First-principles data

[DFT-PBE] PtNiSi2 (P4mm), neutral Ni-on-Pt antisite, 32-atom cell, from the pure elements (remark: doubtful: it includes the strain energy of another functional's geometry): defect formation energy = -0.02 eV
[SevenNet-0 (machine-learned potential)] C54 TiGe₂ (100) (Fddd), 8.7 Å thick film: surface energy = 0.96 J/m²
[HSE06@PBE] AlN (110) (F4̄3m), 6.2 Å thick film: ionization potential = 6.68 eV [observed: AlN (P63mc): ionisation energy = 9.5 eV (air-exposed epitaxial film, unchanged after sputter and anneal, synchrotron ARUPS)]
[DFT-r2SCAN] HfTa₂C₃ (I4/mmm), neutral point defect Ta_Hf, 30-atom supercell: mean outward shift of the defect site's first shell of neighbours = -0.028 Å, largest shift of a host atom = 0.029 Å
[DFT-r2SCAN] Ti₃SeS₂ (010) (Cm), 4.9 Å thick film: work function = 3.85 eV
[DFT-PBE] Ta₂TiC₃ (101̄0) (P3̄m1), 8.1 Å thick film: work function = 4.32 eV
[rev-vdW-DF2] ordered Na₀.₅Li₀.₅Cl (P4/mmm): volume = 20.0 Å³ per atom
[DFT-PBEsol] WMoGe₂Si₂ (100) (C2/m), 4.0 Å thick film: surface energy = 2.02 J/m²